Simulation summary

intermetallic LaAg2Zn (R-3m) | r2SCAN+D3(BJ) | density of states N(E) averaged over approximately EF ± 0.4 eV 0.632 states/eV per atom
NbW2MoS8 (Imm2), Sb substituting for W, 1 in 4 | rev-vdW-DF2 | density of states N(E) averaged over approximately EF ± 0.4 eV 0.384 states/eV per atom